Calculated properties

With rMS-RPBEl, we obtain for YTaO4 (100) (No. 109) (d_slab = 10.4 Å) (remark: doubtful: it includes the strain energy of another functional's geometry) a surface energy γ of 0.6 J m⁻².
Calculations on Cu5Se2O (No. 11) with SG4 yield a D(E) averaged from about 0.4 eV below to about 0.4 eV above E_F of 0.382 states/eV per atom.
With LDA, we obtain for Ba2ZnBi2 (100) (No. 36) (d_slab = 9.7 Å) an electron affinity (EA) of 3.4 eV.
With HSE, we obtain for germanium-site zinc in phenacite-type Ge3N4 (1-in-18 replacement) (remark: doubtful: it includes the strain energy of another functional's geometry) a ΔE_sub of 4.2 eV.
With GGA-PBEsol, we obtain for aluminum-site gallium in NiAl (No. 141) (1-in-18 replacement) a ΔE_sub of 0.4 eV.
With revTPSS, we obtain for Ru substituting for Al in delafossite AgAlO2 (R-3m) (1 in 7) a cell spin magnetic moment of 1 μ_B and a maximum site-projected spin moment of 0.843 μ_B.
Calculations on Na10Pd5S9O (No. 8) (near configuration) with HSE12 (remark: doubtful: it includes the strain energy of another functional's geometry) yield a defect pairing energy (negative when pairing is favourable) of -0.357 eV.
Calculations on the (100) surface of BaRhIrSn2 (P4/nmm) (6.9 Å film) with HSE yield a workfunction of 3.5 eV.
With PET-MAD-S 1.6 (machine-learned potential), we obtain for La5In3 (I4/mcm) a lowest zone-center optical phonon frequency (negative if imaginary) of -36.10 cm-1.
With r²SCAN, we obtain for cobalt-site iridium (next to 4 Al and 4 Hf) in HfCo3Al2 (No. 164) (1-in-18 replacement) (remark: doubtful: the cell isn't fully relaxed) a D(E) averaged from about 0.4 eV below to about 0.4 eV above E_F of 0.368 states/eV per atom, a spin polarisation near the Fermi level of 48.65 %, a cell spin magnetic moment of 7.118 μ_B and a maximum site-projected spin moment of 0.989 μ_B.
Calculations on BaTeI (010) (No. 71) (d_slab = 13.0 Å) with SevenNet-0 (machine-learned potential) yield a surface energy γ of 0.1 J m⁻².
Calculations on neutral cobalt on the platinum site (site 1 of 2) in Ti2CrCoPt2Al2 (No. 115) (calculated in a cell of 32 atoms) with GGA-PBEsol (remark: doubtful) yield an average outward movement of the atoms coordinating the defect site of -0.074 Å and a largest displacement magnitude among host-lattice atoms of 0.091 Å.